First-principles data

With MACE-MPA-0 (machine-learned potential), we obtain for the Ca-Ni-Zn compound Ca2Ni5Zn5 (space group P-3m1) an enthalpy of formation of -0.23 eV/atom.